rhombohedral Ba₃Bi(BO₃)₃ (R-3)
functional: r2SCAN
average volume per atom: 14.7 A^3/atom